First-principles data

crystal; symmetry; case; theory; remark; result
C; #227; substitutional Mg dopant paired with a substitutional N dopant, charge 0, Cs but nearly C3v symmetry, atom: the defect's N, with 3 C and 1 Mg as neighbours; RPBE at r²SCAN's lattice; -; single-atom (Einstein) wavenumber (stiffest axis, with all other atoms held) 946 cm-1
low quartz (SiO₂); -; substitutional Al on the Si site paired with a K interstitial, charge 0, C1 symmetry, atom: the defect's Al, with 4 O as neighbours; HSE06 at r²SCAN's lattice; -; single-atom (Einstein) wavenumber (stiffest axis, with all other atoms held) 649 cm-1
baddeleyite-type HfO₂; -; substitutional Ca on the Hf site paired with substitutional S on the O site, charge +2, at a 3-fold site of O, C1 symmetry, atom: the defect's S, with 2 O, 4 Hf and 1 Ca as neighbours; RPBE at r²SCAN's lattice; -; single-atom (Einstein) wavenumber (stiffest axis, with all other atoms held) 522 cm-1
diamond-cubic Ge; Fd-3m; C on Ge's site next to Si on Ge's site, at the measured lattice, charge 0, C3v symmetry, atom: the defect's Si, with 1 C and 3 Ge as neighbours; r2SCAN; -; "single-atom (Einstein) wavenumber (stiffest axis, with all other atoms held) 349 cm-1; single-atom (Einstein) wavenumber (middle axis, with all other atoms held) 335 cm-1; single-atom (Einstein) wavenumber (softest axis, with all other atoms held) 335 cm-1"
ordered Hf₀.₅Zr₀.₅O₂; #7; substitutional La on the Zr site paired with substitutional Si on the Hf site, polar orthorhombic phase, Hf and Zr in alternate (001) planes, charge -1, C1 symmetry, atom: the defect's Si, with 4 O as neighbours; r2SCAN; -; "single-atom (Einstein) wavenumber (stiffest axis, with all other atoms held) 600 cm-1; single-atom (Einstein) wavenumber (middle axis, with all other atoms held) 580 cm-1; single-atom (Einstein) wavenumber (softest axis, with all other atoms held) 535 cm-1"
hexagonal BN; -; N-on-B antisite, at the measured lattice, charge +2, D3h symmetry, atom: the defect's N, with 3 N as neighbours; r2SCAN; -; "single-atom (Einstein) wavenumber (stiffest axis, with all other atoms held) 1101 cm-1; single-atom (Einstein) wavenumber (middle axis, with all other atoms held) 1097 cm-1; single-atom (Einstein) wavenumber (softest axis, with all other atoms held) 592 cm-1"
cubic Sc2O3; Ia-3; Mg on Sc's site next to N on O's site, charge 0, C1 symmetry, atom: the defect's Mg, with 5 O as neighbours; r2SCAN; -; "single-atom (Einstein) wavenumber (stiffest axis, with all other atoms held) 374 cm-1; single-atom (Einstein) wavenumber (middle axis, with all other atoms held) 338 cm-1; single-atom (Einstein) wavenumber (softest axis, with all other atoms held) 301 cm-1"
bixbyite In2O3; Ia-3; N on O's site next to N on O's site, charge +2, C2 symmetry, atom: the other of the defect's two N, with 1 N and 3 In as neighbours; r2SCAN; -; "single-atom (Einstein) wavenumber (stiffest axis, with all other atoms held) 972 cm-1; single-atom (Einstein) wavenumber (middle axis, with all other atoms held) 380 cm-1; single-atom (Einstein) wavenumber (softest axis, with all other atoms held) 291 cm-1"
zinc-blende InP; F-43m; P on In's site next to Sn on In's site, charge +1, Cs symmetry, atom: the defect's P, with 3 P as neighbours; r2SCAN; -; "single-atom (Einstein) wavenumber (stiffest axis, with all other atoms held) 316 cm-1; single-atom (Einstein) wavenumber (middle axis, with all other atoms held) 316 cm-1; single-atom (Einstein) wavenumber (softest axis, with all other atoms held) 226 cm-1"
ZnO; -; substitutional Cu on the Zn site paired with substitutional Na on the Zn site, charge -1, Cs symmetry, atom: the defect's Na, with 4 O as neighbours; PBEsol at r²SCAN's lattice; -; single-atom (Einstein) wavenumber (stiffest axis, with all other atoms held) 269 cm-1
wurtzite AlN; P63mc; interstitial N next to interstitial N, charge -2, Cs symmetry, atom: the defect's N with the longer distance to its nearest N, with 1 N and 4 Al as neighbours; r2SCAN; -; "single-atom (Einstein) wavenumber (stiffest axis, with all other atoms held) 839 cm-1; single-atom (Einstein) wavenumber (middle axis, with all other atoms held) 653 cm-1; single-atom (Einstein) wavenumber (softest axis, with all other atoms held) 325 cm-1"
4H-SiC; -; substitutional Al on the Si site paired with the C self-interstitial, 4H polytype, charge +3, Cs symmetry, atom: the defect's C, with 2 C and 1 Al as neighbours; r2SCAN; further local modes may be missing; "single-atom (Einstein) wavenumber (stiffest axis, with all other atoms held) 1380 cm-1; single-atom (Einstein) wavenumber (middle axis, with all other atoms held) 577 cm-1; single-atom (Einstein) wavenumber (softest axis, with all other atoms held) 476 cm-1"